At the DFT (r2SCAN) level, a film with its surfaces parallel to the (001) planes of tungsten disilicide (about 8 Å thick) shows a work function φ of 4.61 eV.
At the HSEsol level, Zn substituting for Ga in InGaO3 (P63/mmc) (1 in 6) shows a calculated width of the largest electronic gap close to EF of 1.981 eV, a calculated ε(lowest unoccupied) − ε(highest occupied) of 0.703 eV, a total spin moment per cell of 1 μB and a maximum site-projected spin moment of 0.230 μB. In experiments on undoped InGaO3 (β-Ga2O3 type, C2/m), the band gap is 3.3 eV (approximate).